When WRbCsSe4 [P21/m] is calculated with r2SCAN+rVV10, the zz component of the Cs electric-field-gradient tensor in its principal axis system is -2.27 ×10²¹ V/m², the EFG asymmetry parameter η at the Cs site is 0.86, the absolute value of eQV_zz/h at the cesium nucleus is 0.188 MHz, the highest ν_NQR(Cs) is 0.037 MHz, the zz component of the Rb electric-field-gradient tensor in its principal axis system is 2.53 ×10²¹ V/m² and the EFG asymmetry parameter η at the Rb site is 0.77.